{"compound": "LiCa4F10", "space_group": "C2/m", "method": "r2SCAN", "E_VBM − E_VBM(opposite spin) [eV]": 0.08}